First-principles data

We ran r2SCAN+rVV10 on LuNaO2 (space group R-3m) and found that its compression modulus is 102 GPa.
When M-neodymium tantalate is calculated with HSE06 (remark: 4f levels left out), the calculated band gap is 5.68 eV.
We ran HSE06+D3 on GeNa2O6Te (space group P-31c) and found that its net magnetization is 0.00 μB/atom.
When Hf4N6Sc (space group C2/m) is calculated with r2SCAN, the compression modulus is 220 GPa.
When Ni2RuTa(001) (space group Cmcm) is calculated with r2SCAN, the work function is 4.97 eV.
When beta-tin is calculated with HSE06, the calculated density is 7.23 g/cm^3. As measured, it has a density of 7.3 g/cm³ (A5, 298 K).
We ran r2SCAN on BBaRu (space group P4/nmm) (remark: the magnetic order is undecided) and found that its net magnetization is 0.24 μB/atom.
We ran RPBE on Hf2NZn(150) (space group Cmcm) and found that its H adsorption energy (RPBE) is -0.58 eV, its S adsorption energy (RPBE) is -3.21 eV and its RPBE adsorption energy of H relative to that of S is 2.63 eV.
We ran r2SCAN+rVV10 on CoGa15Bi8P8 (space group C2) and found that its calculated density is 6.34 g/cm^3, its energy relative to competing phases is 125 meV/atom, its cohesive energy (E_coh) is 3.26 eV per atom and its DOS at E_F is 0.12 per eV per atom.
We ran r2SCAN on GeMnTe4Tl2 (space group I-42m) and found that its formation energy per atom is -0.35 eV per atom.
When OF2 (space group Aea2) is calculated with r2SCAN+rVV10, the self-trapped hole (STH) level above E_v is 0.46 eV and the energy gain upon hole self-trapping is 0.133 eV.
We ran G0W0@r2SCAN (with r2SCAN's spin-orbit coupling added) on matlockite-type SrClF (space group P4/nmm) and found that its calculated smallest direct gap from G0W0 with spin-orbit coupling is 9.20 eV and its lowest direct bandgap relative to the fundamental bandgap (one-shot GW with spin-orbit interaction) is 0.00 eV.
When AgTe5(011) (space group Cmcm) is calculated with r2SCAN (remark: perhaps lowered by a distortion), the surface energy γ is 0.20 J/m^2.
We ran r2SCAN on Al16C21Ta8 (space group Cm) (spin-restricted) and found that its formation energy per atom is -0.25 eV per atom.
When RuSiTi(101) (space group Ima2) is calculated with r2SCAN, the surface energy γ is 2.22 J/m^2.
We ran G0W0 with spin-orbit coupling on O8TlV3 (space group P2_1/m) and found that its calculated band gap is 3.44 eV.